Calculated properties

cubic NbN [Fm-3m, #225], under [210] uniaxial tensile stress | r²SCAN (remark: in r2SCAN the structure is unstable, or nearly so, even before it's strained) | shortest Nb–N bond length at peak stress among bonds present in the unstrained crystal: 2.19 Å | maximum Nb–N bond length at peak stress (bonds as defined in the unstrained crystal): 2.26 Å
Mg-doped rock-salt SrO (1 Mg replacing Sr in 16 formula units), space group R3m, zero stress | HSE06 on r2SCAN+rVV10 geometries (remark: not checked against measurements) | calculated band gap Eg: 4.94 eV
Au adatom on free-standing monolayer BiOCl | dielectric-dependent range-separated hybrid r2SCAN (remark: a shallow level, mostly set by the cell's size; depends on the cell's size; the same atoms are lower as another defect; one charge is never the lowest in HSE06 (negative U); such values missed their lab check) | trap level Et − Ev (0/+1): 4.33 eV | trap depth Ec − Et (0/+1): 0.60 eV | ε(+1/0) vs. vacuum: -4.48 eV
initially bare Al(110), then modified (added O: 17.8 per nm²), recoil ejection of O from the surface, kick along the outward normal to the O atom, which has 2 O-Al bonds to the surface and is outermost, 0.90 nm² cell at 0 K | RPBE on r2SCAN geometries (remark: the same calculation in r2SCAN missed its lab check on differences between elements' cohesive energies) | unrelaxed removal energy of neutral O (all atoms fixed): 8.43 eV
bare monoclinic ZrO2 (-111) slab, band of the antisymmetric C-H stretch of CH3 bonded to Si (6 modes per cell) at the reacting site after the step SiMe3(NMe2) → SiMe3* + NMe2*, cell area 1.3 nm² | rev-vdW-DF2 (remark: such values missed their lab check in r2SCAN+rVV10; the product may have lower forms) | intensity-weighted band center in the harmonic approximation: 3003 cm^-1
orthorhombic TiSi2 [Cmcm, #63], Ni-for-Si substitution, energetically preferred site among the inequivalent ones | r²SCAN (remark: not checked against measurements) | dissolution energy of Ni with elemental bulk Ni and Si as reference states: -0.57 eV
Co(CO)2 adsorbed on Si-terminated CoSi2(111) precovered with 2.7 Co per nm², surface cell area 1.12 nm² | RPBE//rev-vdW-DF2 (remark: the same calculation in rev-vdW-DF2 missed its lab check on clean surfaces; the program warned about an electronic state) | reaction energy to form it from solid cobalt and gaseous CH4, H2O and H2: 2.92 eV | change in E_ads with respect to the pristine surface (positive = less strongly bound): 0.17 eV
pristine tungsten (110) surface, one impact of a neutral 50 eV Ar atom, polar angle 0°, aim offset 0.1 Å from the middle of the largest open gap between the top atoms, incoming line 1.57 Å from W (top) and 1.73 Å from W (top), 0 K substrate, at the moment the projectile feels the largest force | r2SCAN+rVV10 on r2SCAN geometries (remark: not checked against measurements; one trajectory, not a mean) | potential energy relative to the slab at rest and the projectile at infinity: 32.32 eV
amorphous In-Ga oxide (In:Ga = 1:5), Ga atom (bonded to 6 O at 1.95 to 2.08 Å), defect-free, quenched sample 7 | r2SCAN with semicore states (remark: such values missed their lab check; a learned potential made the glass) | nuclear quadrupole coupling constant C_Q of ⁷¹Ga: 15.7 MHz
interstitial O near the orthorhombic Hf0.5Zr0.5O2(100)/amorphous SiO2 interface, 4.8 Å into the amorphous SiO2 from interface 1, bonded to 2 Si at charge 0, bonded to 2 Si at charge -2, Fermi level at the VBM of orthorhombic Hf0.5Zr0.5O2, against O2 molecules | HISS (remark: one site in one model; the defect moves or rebonds away from this site; not checked against measurements) | formation energy for a defect charge of 0: 1.86 eV
reaction step from Al(CH3)3* and MoCl5* to Al(CH3)3Cl* and MoCl4* on the Mo(111) facet | RPBE//rev-vdW-DF2 (remark: this method puts whole depositions too far uphill) | reaction energy at infinite separation of the adsorbed species: 0.75 eV
wurtzite GaN [P63mc], Mn on Ga's site next to interstitial F, charge +2, spin 1/2, about Cs symmetry, nucleus: Ga with 4 N at 1.90 to 2.03 Å, 3.51 Å from the atom with the most spin | HSE06 (remark: may be spin-contaminated; the isotropic part lacks core polarization) | ⁶⁹Ga isotropic hyperfine coupling: 46.0 MHz | dipolar hyperfine coupling T(⁶⁹Ga) (A∥ = A_iso + 2T): -1.82 MHz
reaction HCOOH* → HCO* + OH* on Ru(10-15) precovered with 2.4 Me-amd per nm², 1.69 nm² cell, Me-amd: N,N'-dimethylacetamidinate | harmonic transition-state theory on r2SCAN+rVV10//rev-vdW-DF2 (remark: the same calculation in rev-vdW-DF2 missed its lab check on clean surfaces' barriers) | decadic logarithm of the forward rate coefficient in s⁻¹ at 200 °C: 10.9 | decadic logarithm of the forward rate coefficient in s⁻¹ at 300 °C: 11.1 | decadic logarithm of the forward rate coefficient in s⁻¹ at 400 °C: 11.2
low-density amorphous structure of InGaZnO4 at 4.75 grams per cubic centimetre, O atom (of those within 4 Å) whose 1s level changes most at an O vacancy (charge +2) | r²SCAN (remark: such values missed their lab check; a learned potential made the glass; some sites aren't minima in HSE06; some sites include a lasting rearrangement of the glass) | mean magnitude of the ¹⁷O quadrupolar coupling constant C_Q over the 6 sites coordinated by 1 In and 2 Ga: 5.08 MHz
aqueous acid attack by H3O⁺ on cluster-modeled ZnS (Zn(OH)(H2O)2-SH) with hydrolytic Zn-S bond rupture, hydrolysis in 1 M etchant with 3 extra explicit solvent waters | r2SCAN-D4/SMD//B3LYP-D4 (remark: this method missed its lab check; the change with temperature is unreliable; the metal has fewer neighbors than in many solids, so may react far more easily than its film; the metal may hold too few waters; ωB97M-V's barriers on metals are below measured ones) | log10 of the per-bond transition state theory rate in s⁻¹ at 80 °C in 1 M etchant: 4.6 | log10 of the per-bond transition state theory rate in s⁻¹ at 160 °C in 1 M etchant: 6.2
InN, O interstitial, +1 charge state with 1 unpaired e⁻ | PBEsol (remark: from a small supercell, whose images affect the defect strongly) | minimum oxygen–nitrogen separation r_min: 1.36 Å | O–In distance to the 2 nearest In neighbors: 2.17 Å
Cr-doped antipolar orthorhombic Pbca HfO2 with 12.5% Cr on the cation sites and 3.12% charge-compensating O vacancies on the O sites, unstressed, disorder represented by a single Hf28Cr4O62 quasirandom cell | PBEsol (remark: not checked against measurements) | relative energy with respect to the ferroelectric Pca2_1 phase: -9.2 meV per formula unit
indium zinc oxide (amorphous, 2 In per 1 Zn), O atom (bonded to 4 In at 2.11 to 2.30 Å), pristine, quenched model 3 | r2SCAN with semicore states (remark: such values missed their lab check; a learned potential made the glass) | ¹⁷O QCC (C_Q): 1.92 MHz
c-BN:Be (F-43m) with Be_B on 1.56% of B sites, 1.3×10²¹ cm⁻³, neutral dopants in a periodic supercell, undoped r2SCAN lattice parameters, without SOC | r²SCAN (remark: not checked against measurements) | Fermi velocity relative to that of the undoped band, corrected for supercell zone folding: 0.92 | spectral weight of the unfolded band at the Fermi surface: 88 % | beryllium admixture in the band at the Fermi energy: 2.0 % | projection of the pristine host band onto the atom the dopant replaces, at the Fermi surface: 0.2 %
OH-terminated α-cristobalite SiO2(101) with 4.9 OH nm⁻² as single silanols, reaction La-O-H* + AlMe3 → La-O-AlMe2* + CH4 (next cycle's ligand exchange; following O-H* + LaCp3 → O-La(C5H5)2* + CpH and then O-La(C5H5)2* + H2O → O-La(C5H5)(OH)* + CpH and then O-La(C5H5)(OH)* + H2O → O-La(OH)2* + CpH; the grafted La is bonded to two O and two OH of the surface), 1.63 nm² supercell | r2SCAN+rVV10 (remark: the starting surface has a lower form) | d_Al–O (newly formed bond, final state): 1.69 Å
interstitial-mechanism diffusion of B along the Σ3 (111)/[1-10] symmetric tilt grain boundary of NiAl (CsCl type) | PBEsol (remark: not checked against measurements) | segregation energy referenced to the identical defect in bulk NiAl (negative values favor segregation): -1.42 eV
hydrogen-terminated silicon (111) surface with a single hydrogen atom on every outermost silicon atom, ordered monolayer of the alkene C13H27N (Si-H* + R-CH=CH2 → Si-CH2CH2R*, R = 11-aminoundecyl), 2-molecule cell, 3.13 molecules/nm² | optB88-vdW on rev-vdW-DF2 geometries (remark: not checked against measurements) | energy change per molecule on reaction of the gas with the uncoated surface (negative if energy is released): -2.69 eV
wet hydrolysis step breaking the Si–C bond of SiF3–CH2F, a low-k film cluster model with or without prior plasma exposure, model with 3 extra explicit waters, reacting associatively in pure water | r2SCAN-D4/SMD//B3LYP-D4 (remark: this method missed its lab check) | Gibbs free energy barrier at 25 °C (largest rise from the reactants or any preceding minimum): 113.2 kJ mol⁻¹ | lg(k/s⁻¹) per bond from Eyring theory in pure H2O at 25 °C: -7.0
Nb, V_Nb-mediated In_Nb diffusion, path: the lowest for long-range travel | r²SCAN (remark: a rival form or path lies close; the same calculation in PBEsol missed its lab check) | volume of migration, defined as +∂Em/∂p: 0.0 Å3 | dE_m/dε for in-plane biaxial strain, (110) plane (ε > 0 in tension, min. over orientations): -84 meV/% | dE_m/dε for in-plane biaxial strain, (110) plane (ε > 0 in tension, max. over orientations): 54 meV/% | minimum strain derivative of the migration barrier over orientations, uniaxial stress along [100] (tensile strain positive): -28 meV/% | max. dE_m/dε over orientations (uniaxial stress ∥ [100], tensile ε > 0): 14 meV/%